First-principles data

| Formula | Space group | System | Functional | Result |
|---|---|---|---|---|
| monoclinic InSbO<sub>4</sub> | P2/c | - | r²SCAN | shear modulus 79 GPa; Young's modulus 207 GPa |
| (11-20) trigonal Cd<sub>6</sub>Te<sub>5</sub>S surface | P3m1 | - | r2SCAN+rVV10 | surface energy 0.35 J/m2 |
| cubic CoIrZnAl intermetallic | F-43m | (110) face | RPBE | adsorption energy of H by RPBE -0.53 eV; adsorption energy of OH by RPBE -0.55 eV; adsorption energy of H less that of OH by RPBE 0.02 eV |
| orthorhombic strontium lanthanum germanide (Sr<sub>3</sub>La<sub>4</sub>Ge<sub>13</sub>) | Cmcm | - | GGA-PBEsol | shear modulus 18 GPa; Young's modulus 50 GPa |